Simulation summary

| Formula | System | Functional | Remark | Result |
|---|---|---|---|---|
| Re adsorbed on free-standing single-layer 2H-MoS$_2$ | - | HSE | - | preferred charge state when the Fermi level lies at the middle of the band gap 0.00 e; highest thermodynamically stable charge state 1 e; q$_{min}$ (stable charge states) -1 e |
| aqueous conversion of [Ce(C6H5O7)(H2O)5]⁺ (dodecahedral, singlet, ligand bound by 1 alcohol O and 2 carboxyl O, protonated at carboxyl O) to [Ce(C6H6O7)(OH)(H2O)3]⁺ (pentagonal bipyramidal, singlet, ligand bound by 1 alcohol O and 2 carboxyl O, protonated at carboxyl O ×2) | balanced by liquid water; ligand, in any protonation state: citrate | PBE0-D3(BJ)/SMD//B3LYP-D4 with no outer waters | not checked against measurements | standard free energy change ΔG° at 25 °C 10.6 kJ/mol |
| a-InGaZnO (In:Ga:Zn = 1:1:2) | O atom (bonded to 4 Zn; 3.47 Å from the defect) at an O vacancy holding two H (charge 0; as two H on metals; the missing O was bonded to 2 In and 2 Zn; nearest metals Zn at 1.8 Å, In at 2.2 Å, In at 2.4 Å, Zn at 2.6 Å and Ga at 3.3 Å) | HSE06 on r2SCAN geometries | such values missed their lab check; a learned potential made the glass | ¹⁷O NMR quadrupolar coupling parameter C_Q -1.81 MHz |
| a-Al$_2$O$_3$-coated a-In$_3$GaZn$_2$O$_8$ | Al atom (bonded to 4 O at 1.74 to 1.80 Å; 4.0 Å from the defect's centre; 4.9 Å into the amorphous Al2O3 from the interface) at an O vacancy with added H (charge +3; 4.7 Å into the amorphous Al2O3 from the interface) in a stack | HSE | one small model of the interface; includes a wider rearrangement of the stack; atoms move off their sites; the passivant doesn't stay bonded at the defect | aluminum partial atomic charge (IAO scheme, ground state) 1.41 e |